Computed values

## (010) Sc₇Ge₂Te₂ surface in #44, 20.6 Å thick
r2SCAN+rVV10 results
surface energy: 1.64 J/m²

## (110) MgYPdAg surface in #216, 21.6 Å thick
GGA-PBEsol results
surface energy: 1.06 J/m²

## (100) La₃IrAu surface in #63, 8.3 Å thick
GGA-PBEsol results
density of states within about 0.2 eV of the Fermi level: 1.024 states/eV per atom

## (100) MgPt₅Al₂ surface in #139, 6.0 Å thick
MACE-MPA-0 (machine-learned potential) results
surface energy: 1.55 J/m²

## YZnGa₂ in #123
r²SCAN results
density of states within about 0.4 eV of the Fermi level: 0.317 states/eV per atom

## TlBr in #194, substitutional Pb impurity at the Tl site (PbTl), 1 of 18 replaced
r2SCAN+rVV10 results
remark: doubtful
substitution energy: 1.09 eV

## MnPt₇Ge₂ in #139
MACE-MPA-0 (machine-learned potential) results
remark: without LO-TO splitting
highest zone-center phonon frequency: 242 cm⁻¹

## (101) CrPt₅ surface in #123, 10.6 Å thick
MGGAC results
density of states within about 0.2 eV of the Fermi level: 0.987 states/eV per atom
spin polarisation near the Fermi level: 30.48 %
largest spin moment on one atom: 3.457 μB

## Cu3NiAl4 in P4/mmm
r2SCAN+rVV10 results
density of states within about 0.4 eV of the Fermi level: 0.213 states/eV per atom

## Au2Ag3, (100) film, about 10 Å thick, with Cu for the outermost Ag
GGA-PBEsol results
remark: doubtful
work function: 4.95 eV

## (0001) Pd₃AuBi₂Sb₆ surface in #148, 7.4 Å thick
OFR2 results
work function: 3.95 eV

## (100) CaLa₂Pd surface in #62, 11.1 Å thick
PET-OMAD-S (machine-learned potential) results
surface energy: 0.61 J/m²